DFT results

r2SCAN+rVV10 on rev-vdW-DF2 geometries gives an ordered monolayer of the carboxylic acid C8H8O2 (R-COOH → RCOO* + H*, R = benzyl, H* on a surface anion) on HfO2(001) (monoclinic, clean surface) (2-molecule cell, 2.53 molecules/nm²) (remark: not checked against measurements; the surface may rebuild to a lower form; includes a rearrangement of the surface) a reaction energy per molecule (from the uncoated surface and the gas, negative if favourable) of -3.46 eV. rev-vdW-DF2 predicts that the band of the rock of CH3 bonded to C (mixed with the C-C stretch of CH3 bonded to C; the 3rd highest in wavenumber of 3 such; one mode per cell) at the reacting site after the step O-H* + SiMe3(NEt2) → O-SiMe2(NEt2)* + CH4 on α-cristobalite SiO2(101) with 4.9 single silanols per nm² (1.6 nm² cell) (remark: such values missed their lab check in r2SCAN+rVV10; the product may have lower forms) has a harmonic wavenumber of 1060 cm-1.